Calculated properties

compound & symmetry & theory & remark & energy of formation [eV per atom] & experiment \\
\hline
tetragonal rutile vanadium dioxide & - & DFT-LDA & - & -2.77 & formation enthalpy -713 kJ/mol, or -2.46 eV/atom (tetragonal) \\
rucklidgeite (Bi$_{2}$PbTe$_{4}$) & - & r2SCAN+rVV10 & doubtful: it includes the strain energy of another functional's geometry & -0.34 & formation enthalpy -150 kJ/mol \\
AlIn3Ga2As6 & P1 & PET-OMat-S+D3(BJ) (machine-learned potential) & - & -0.24 & - \\
Cd$_{4}$SeS$_{2}$Te & Pm & WC & - & -0.53 & - \\
SnPb2Mg3Se6 & C2/m & revTPSS & doubtful: it includes the strain energy of another functional's geometry & -0.92 & - \\
lanthanum nickel silicide LaNiSi$_{2}$ & Cmcm & DFT (PBE) & - & -0.82 & - \\
NaBiSSe & R3m & r2SCAN+D4 & doubtful: it includes the strain energy of another functional's geometry & -0.90 & - \\
SnHfSe$_{3}$S & P1 & DFT (PBE) & - & -0.72 & - \\